DFT results

According to r²SCAN, orthorhombic Ca5Ga2As6 (space group No. 55) (remark: without LO-TO splitting) has a highest zone-center phonon frequency of 272 cm⁻¹.
According to r²SCAN, Pt2SeS (space group P-4m2) (remark: without LO-TO splitting) has a highest zone-center phonon frequency of 427 cm⁻¹.
At the r2SCAN+rVV10 level, cubic Na2Ca3Al2F14 (space group No. 199) (remark: without LO-TO splitting) shows a highest zone-center phonon frequency of 644 cm⁻¹.
According to r²SCAN, hexagonal potassium lithium sulphate (remark: without LO-TO splitting) has a highest zone-center phonon frequency of 1199 cm⁻¹.
According to r2SCAN+rVV10, orthorhombic Na3PaTe4 (space group No. 65) (remark: without LO-TO splitting) has a highest zone-center phonon frequency of 186 cm⁻¹.
At the r2SCAN+rVV10 level, Na4CdSb2 (space group R-3m) (remark: without LO-TO splitting) shows a highest zone-center phonon frequency of 223 cm⁻¹.
At the r²SCAN level, Y2BiPa3O12 (space group Cmmm) (remark: without LO-TO splitting) shows a highest zone-center phonon frequency of 646 cm⁻¹.
According to r2SCAN+rVV10, trigonal thallous selenite (space group No. 147) (remark: without LO-TO splitting) has a highest zone-center phonon frequency of 784 cm⁻¹.
At the r²SCAN level, cubic SmBiV2O8 (space group No. 214) (remark: without LO-TO splitting) shows a highest zone-center phonon frequency of 938 cm⁻¹.
At the r2SCAN+rVV10 level, rhombohedral YAgS2 (space group No. 166) (remark: without LO-TO splitting) shows a highest zone-center phonon frequency of 281 cm⁻¹.
At the HSE level, tetragonal NaMgAs (space group No. 129) (remark: without LO-TO splitting) shows a highest zone-center phonon frequency of 316 cm⁻¹.
According to r²SCAN, monoclinic calcium metaphosphate (space group No. 15) (remark: without LO-TO splitting) has a highest zone-center phonon frequency of 1322 cm⁻¹.
At the r²SCAN level, RbTiF5 (space group Pmma) (remark: without LO-TO splitting) shows a highest zone-center phonon frequency of 699 cm⁻¹.
At the r2SCAN+rVV10 level, In2TeSeCl2 (space group Cm) (remark: without LO-TO splitting) shows a highest zone-center phonon frequency of 299 cm⁻¹.
According to r²SCAN, low-cristobalite aluminium orthophosphate (space group No. 20) (remark: without LO-TO splitting) has a highest zone-center phonon frequency of 1226 cm⁻¹.
According to r²SCAN, trigonal LaPa3O9 (space group No. 156) (remark: without LO-TO splitting) has a highest zone-center phonon frequency of 797 cm⁻¹.